Calculated properties

According to r²SCAN+D3(BJ), 1T-TaTe2 (space group P-3m1) has a lowest optical phonon at the zone centre (negative if imaginary) of 115.2 cm⁻¹.
At the DFT-PBEsol level, Hf2Ir2BiSb (space group P-4m2) shows a volume of 21.1 Å³ per atom.
According to rigid-ion Morse (force field), MgZnO2 (space group R-3m) (+3.6% shear strain between [0001] and [11-20]) has an energy relative to the unstrained cell of 3.874 meV/atom and a shear stress of 3.719 GPa.
At the DFT-PBEsol level, ScGaAlN3 (space group P3m1) shows an elastic constant C13 of 94.25 GPa, an elastic constant C33 of 504.9 GPa, an elastic constant C44 of 120.0 GPa, a Poisson's ratio (Hill average) of 0.242, a longitudinal speed of sound in a polycrystal of 8.968 km/s and a transverse speed of sound in a polycrystal of 5.230 km/s.
According to rev-vdW-DF2, ordered Ta0.5Nb0.5SiAs (space group P4mm) has an energy of formation of -0.53 eV per atom.
According to B1WC, PNO (space group Cc) has a calculated band gap of 6.56 eV.
According to rSCAN, ScTi2RuN (space group I4/mcm) has a volume of 14.3 Å³ per atom.
At the r²SCAN+D4+SOC level, Ag2Zn2In2TeSe5 (space group P1) shows a mean electron mass of 0.07 electron masses.
At the hybrid DFT (HSE06) level, HfC2 (space group P6/mmm) (on the lattice of HfB2) shows a calculated band gap of 0.00 eV.
At the DFT-PBEsol level, ordered Sn0.875Ge0.125 (space group Cm) (P = 2 GPa) shows a volume of 31.9 Å³ per atom.
According to DFT (LDA), Mg6TiO8 (space group Fm-3m) has an elastic constant C44 of 126.0 GPa, a Poisson's ratio (Hill average) of 0.208, a longitudinal speed of sound in a polycrystal of 9.009 km/s, a transverse speed of sound in a polycrystal of 5.467 km/s and an elastic Debye temperature of 845.2 K.
At the DFT-PBEsol level, ordered MgAs0.5P1.5 (space group C2) (remark: doubtful) shows a mean electronic relative permittivity of 9.866 and a long-wavelength refractive index (mean over directions) of 3.141.